Simulation summary

| Formula | Space group | Case | Functional | Remark | Result |
|---|---|---|---|---|---|
| ordered In0.4Ga0.6As (010) | Cm, #8 | t_film = 8.2 Å | GGA-PBEsol | - | ionization energy 4.95 eV |
| cubic Laves phase Ir2Sc | - | Lu_Sc center, 1 out of 8 | GGA-PBE | - | average DOS within approximately ±0.4 eV of the Fermi level 0.792 states/eV per atom |
| AgMo | P2_1/m, #11 | - | MACE-MPA-0 (machine-learned potential) | - | arithmetic mean of the Voigt and Reuss shear moduli 47.86 GPa; Hill-averaged Young's modulus 128.6 GPa; Poisson's ratio (Voigt–Reuss–Hill average) 0.343; longitudinal acoustic velocity (polycrystalline average) 4.469 km/s; polycrystalline shear wave velocity 2.185 km/s; Debye temperature from elastic constants 284.8 K |
| SiO2 | C2, #5 | neutral v_O center (site 5 of 5), 36-atom supercell | GGA-PBEsol | - | average outward breathing displacement of the defect's nearest neighbours -0.230 Å; largest atomic shift in the host crystal 0.235 Å |
| ZrHfN2I2 | R3m, #160 | - | r2SCAN+rVV10 | doubtful: it includes the strain energy of another functional's geometry | ΔEf -1.82 eV per atom |
| ordered Sc0.6In0.4N | C2/m, #12 | - | r²SCAN | - | average volume per atom 12.0 Å³/atom |
| AgBiMo2O8 | I-4 | neutral Cu interstitial, 24-atom cell | r²SCAN | - | maximum local spin moment 0.145 μ_B |
| NaSbTe2 | R-3m, #166 | neutral v_Sb center, 28-atom cell, chemical potentials of the pure elements | PET-OMat-S+D3(BJ) (machine-learned potential) | - | energy of formation 2.43 eV |